Computed values

scalar-relativistic r2SCAN run on B + Al system (two neutral atoms in free space), lowest-energy electronic solution found, interaction potential in units of the bare nucleus–nucleus Coulomb energy (remark: not checked against measurements) finished: Coulomb screening factor for atoms 0.7 Å apart = 0.0564, Coulomb screening factor for atoms 0.8 Å apart = 0.0425, Coulomb screening factor for atoms 0.9 Å apart = 0.0329, Coulomb screening factor for atoms 1 Å apart = 0.0255, Coulomb screening factor for atoms 1.1 Å apart = 0.0193, Coulomb screening factor for atoms 1.2 Å apart = 0.0140
transition-state theory on ωB97M-V//r2SCAN+rVV10 run on methylated a-SiO2 representing SiOCH, with surface densities of 2.8 nm⁻² for Si-CH3 and 1.4 nm⁻² for OH, reaction Mo(MeCp)(CO)2(NO) → Mo(MeCp)(CO)(NO)* + CO (Mo(MeCp)(CO)2(NO) = dicarbonyl(methylcyclopentadienyl)(nitrosyl)molybdenum), at a gas pressure of 10 Pa, in a 1.45 nm² simulation cell (remark: r2SCAN+rVV10 missed its lab check on sticking probabilities; from a constrained structure, not a true saddle; one patch of a glass that a learned potential made; the slab may have a lower form; with estimated vibrations) finished: lg(r_net / s⁻¹) per site, competing pathways excluded, T = 150 °C = -12.5, lg(r_net / s⁻¹) per site, competing pathways excluded, T = 250 °C = -10.5, lg(r_net / s⁻¹) per site, competing pathways excluded, T = 350 °C = -9.2, lg(r_net / s⁻¹) per site, competing pathways excluded, T = 450 °C = -8.1
transition-state theory on r2SCAN+rVV10 run on amorphous HfO2 with 6.7 OH per nm², reaction [C6H6N]* + HfCp2Cl2 → Cl* + [C6H6N]Hf(C5H5)2Cl (HfCp2Cl2 = dichlorobis(cyclopentadienyl)hafnium) at a full inhibitor layer of aniline (bound by aniline + OH* → C6H6N* + H2O; 4.2 per nm²), 1.19 nm² cell, gas at 10 Pa (remark: not checked against measurements; one patch of a glass that a learned potential made; with estimated vibrations) finished: log10(k_des/s⁻¹) of the gaseous product at 250 °C = 7.8, lg of the reactive collision probability at the surface at 250 °C = -19.5
RPBE//rev-vdW-DF2 run on ligand dissociation step Al(CH3CH(CH3)O)I_ads → AlI_ads + CH3CH(CH3)O_ads on the Al-terminated Al3Ti(110) slab (remark: the saddle has no imaginary mode on a rigid slab) finished: reaction barrier measured from the adsorbed reactant = 0.85 eV
rev-vdW-DF2 run on CH3O adsorbed on Ru/Si-terminated CsCl-type RuSi(110) finished: shortest O-Si distance (adsorbate O, surface Si) = 1.67 Å, C-H bond length of the adsorbed species = 1.10 Å, C-O bond length of the adsorbed species = 1.43 Å
r²SCAN run on Ge, tantalum substitutional (remark: this charge state isn't settled) finished: shortest Ta–Ge bond length, q = +1 = 2.63 Å, magnitude of the Ta displacement from its lattice site for defect charge +1 = 2.19 Å
CCSD(T)//ωB97X-D3(BJ) run on the gas-phase dissociative ionization e⁻ + Se(NMe2)(OH) → Se(OH)⁺ + NMe2 + 2 e⁻ (remark: not checked against measurements) finished: thermochemical threshold at 0 K = 11.46 eV
HSE06-D3(BJ)//r2SCAN+rVV10 run on amorphous Si3N4 with 4.3 NH2 and 4.3 NH per nm², MoCl5 adsorbed on a full inhibitor layer of octylphosphonic acid (bound by OctPO3H2 + NH2* → PC8H18O3* + NH3; 4.3 per nm²), 1.16 nm² cell (remark: not checked against measurements; one patch of a glass that a learned potential made; the slab has a lower form) finished: energy change on adsorption of the intact molecule (negative if bound) = -0.60 eV
r2SCAN+rVV10 on rev-vdW-DF2 geometries run on bare Ru(0001), ordered monolayer of the phosphonic acid C12H27O3P (R-PO(OH)2 → RPO3* + H2, R = dodecyl), 3.97 molecules per nm², 1 per cell (remark: this kind of calculation missed its lab check; such changes were mostly too negative) finished: work function shift relative to the uncoated surface = -1.04 eV
PBEsol run on Ga,F-codoped polar orthorhombic ZrO2 (Pca2₁) with Ga on 3.12% of cation sites and F on 1.56% of anion sites, σ = 0, Zr31GaO63F SQS (one configuration), monodomain, direction 1 = longest axis, direction 3 = +P defined from the fluorite structure (remark: not checked against measurements) finished: elastic stiffness coefficient c11 (Voigt notation) = 345 GPa, elastic stiffness coefficient c22 (Voigt notation) = 367 GPa, elastic stiffness coefficient c33 (Voigt notation) = 365 GPa, elastic stiffness coefficient c23 (Voigt notation) = 124 GPa, elastic stiffness coefficient c13 (Voigt notation) = 106 GPa, elastic stiffness coefficient c12 (Voigt notation) = 134 GPa
ωB97M-V/C-PCM//B3LYP-D4 run on aqueous reaction of water with the SiGe model cluster Si(GeH3)F2-GeH3 that breaks the Si–Ge bond, associative route in pure H₂O, 3 explicit waters in addition to the reactants (remark: this method missed its lab check; the change with temperature is unreliable; ωB97M-V's barriers for Ge and SiGe are far above those from measured etch rates) finished: decadic logarithm of the Eyring–Polanyi rate per bond in s⁻¹ at 80 °C in neat water = 0.0, decadic logarithm of the Eyring–Polanyi rate per bond in s⁻¹ at 160 °C in neat water = 0.9
r²SCAN run on amorphous form of Ga2O3, O atom (of those within 4 Å) whose 1s level changes most at an O vacancy holding one H (charge +1) (remark: such values missed their lab check; a learned potential made the glass; some sites include a lasting rearrangement of the glass) finished: ¹⁷O C_Q magnitude (mean of 12 sites) = 5.81 MHz, min abs(C_Q) of ¹⁷O over 12 sites = 4.26 MHz, maximum magnitude of the ¹⁷O quadrupolar coupling constant C_Q over 12 sites = 7.37 MHz, 1σ spread in the magnitude of C_Q(¹⁷O) across 12 sites = 0.98 MHz
r²SCAN run on wurtzite GaN with Zn on 12.5% of the cation sites and compensating vacancies on 4.17% of the N sites, stress-free, one quasi-random Ga42Zn6N46 cell (remark: not checked against measurements) finished: a = 3.204 Å, c-axis lattice constant = 5.215 Å
r²SCAN run on a-In–Ga–Zn–O with cation ratio In:Ga:Zn = 1:1:2, O atom (bonded to 1 Ga and 3 Zn at 1.95 to 2.01 Å), non-defective cell, melt-quench realization 1 (remark: such values missed their lab check; a learned potential made the glass) finished: ¹⁷O quadrupolar coupling constant C_Q = 2.41 MHz, ηQ = 0.52
r²SCAN run on Rh self-diffusion along the Σ9 (221)[1-10] symmetric tilt grain boundary in fcc Rh (remark: this method missed its lab check) finished: energy required to form a Rh vacancy = 1.44 eV, energy of formation of a Rh self-interstitial = 1.99 eV
transition-state theory on rev-vdW-DF2//r2SCAN+rVV10 run on bare Cu(111), reaction [C4H9O3P]H* + MoCl5 → [C4H9O3P]MoCl4* + HCl at a full inhibitor layer of butylphosphonic acid (bound by BuPO3H2 → PC4H10O3* + ½ H2; 5.4 per nm²), 1.48 nm² cell, gas at 10 Pa (remark: not checked against measurements; from a constrained structure, not a true saddle; the adsorbed precursor is ionized, so this holds only at about one per cell; the final products' energy is unknown; with estimated vibrations) finished: lg(r_net / s⁻¹) per site, competing pathways excluded, T = 250 °C = -30.2, lg(r_net / s⁻¹) per site, competing pathways excluded, T = 400 °C = -23.6, lg(r_net / s⁻¹) per site, competing pathways excluded, T = 550 °C = -19.3
harmonic transition-state theory on r2SCAN+rVV10//rev-vdW-DF2 run on splitting of Co(CH2CHCH2)(CO)3* into Co(CO)3* and CH2CHCH2* on the CoSi2(111) surface with silicon as the outermost layer (remark: the same calculation in rev-vdW-DF2 missed its lab check on barriers; DFT didn't follow the whole path) finished: base-10 logarithm of the per-site reverse rate constant in s⁻¹ at 300 °C and unit coverages = -11.4, log10 of the reaction probability per incident gas molecule at 300 °C = -7.3
r2SCAN+rVV10 run on tetragonal Hf0.5Zr0.5O2 (P42/nmc), polar-phase (111) in-plane lattice, ε∥ = -3%, this phase in its lowest-energy epitaxial orientation, single quasirandom Hf16Zr16O64 supercell (remark: this method missed its lab check; the tetragonal cell is distorted, and is tetragonal only on average) finished: total energy relative to the ferroelectric orthorhombic (Pca2_1) film = -19.6 meV per formula unit
PBEsol ΔSCF on r2SCAN+rVV10 geometries run on clean Mo(110), C atom (in C5H15N2Si; bonded to 3 H and Si) of reacted SiMe2(NMe2)2 (split into C5H15N2Si (on Mo) and CH3 (on Mo)), areal coverage of 0.89 per square nanometer (remark: not checked against measurements; other products may be lower) finished: C 1s core-level shift relative to C bonded to 3 H and Si in gas-phase SiMe2(NMe2)2 after adding the work function of the adsorbate-free surface = -0.89 eV
HSE06 ΔSCF on r2SCAN geometries run on 2H-MoS2 (P63/mmc), Ti on Mo's site, 2H polytype, at the measured lattice, charge -2, atom: Mo with 6 S at 2.39 to 2.41 Å, 3.2 Å from the defect (remark: such values missed their lab check, which had only other elements) finished: ΔEB(Mo 3d) relative to the perfect crystal = -1.02 eV
rev-vdW-DF2 run on decomposition of chemisorbed or physisorbed Ti(NH2)Br to surface-bound Ti(NH)Br and H on N/Ti-terminated TiN(100) (remark: this method puts whole depositions too far uphill) finished: energy change of the surface reaction, each species adsorbed on its own = 0.67 eV
r2SCAN-D4//ωB97X-D3(BJ) run on the gas-phase dissociation CCl2Br2 → CCl2Br + Br (remark: not checked against measurements) finished: bond dissociation energy at 0 K = 2.08 eV
ωB97M-V//r2SCAN+rVV10 run on OH-terminated 4H-SiC(0001) (one OH per surface Si atom), reaction OH* + aniline → NHPh* + H2O, lateral cell area: 0.98 nm² (remark: r2SCAN+rVV10 missed its lab check on barriers; a higher saddle may lie on the way; an unconfirmed saddle; on the hexagonally stacked one of this polytype's two terraces) finished: activation energy Ea referenced to the adsorbed state = 3.40 eV, ΔE‡ relative to the separated reactants = 2.73 eV
r2SCAN on r2SCAN+rVV10 geometries run on bare NiSi(010), in the setting Pnma, whose b is the shortest axis, intact adsorbed MoCl5, coverage 0.89 per nm² (remark: the thin slab distorts; the surface is metastable, as it has a lower form; partly dissociated, with a bond stretched by over 18%; at best metastable, as a reacted form is lower) finished: Φ (with adsorbate) = 5.49 eV